DFT results

amorphous InGaZnO4, Ga atom (bonded to 4 O at 1.83 to 1.88 Å), defect-free, quenched sample 4 by r²SCAN with semicore states (remark: such values missed their lab check; a learned potential made the glass) → C_Q(⁷¹Ga) 16.8 MHz
amorphous form of Ga2O3, Ga atom (bonded to 5 O at 1.83 to 2.19 Å), non-defective cell, melt-quench realization 3 by HSE06 on r²SCAN geometries (remark: such values missed their lab check; a learned potential made the glass) → C_Q(⁷¹Ga) 17.9 MHz